First-principles data

Compound, Case, Functional, Remark, Initial-state chemical shift of the O 1s binding energy from its mean in the defect-free film [eV], "Initial-state contribution to the O 1s binding energy shift, referenced to the same atom with no defect present [eV]"
amorphous InGaZnO4 cooled from the melt at 270 K/ps, "O atom (bonded to 2 Ga and 1 Zn; to 2 Ga and 2 Zn without the defect; 2.29 Å from the defect) at an O vacancy (charge +2; the missing O was bonded to 1 In, 2 Ga and 1 Zn; nearest metals Ga at 2.1 Å, In at 2.2 Å, Ga at 2.3 Å, Zn at 2.4 Å and Ga at 3.6 Å)", r2SCAN meta-GGA, "not checked against measurements; a learned potential made the glass; without the cell's charged background, about 0.2 eV higher per unit of positive charge; with the core hole its sign may differ", 0.28, 0.63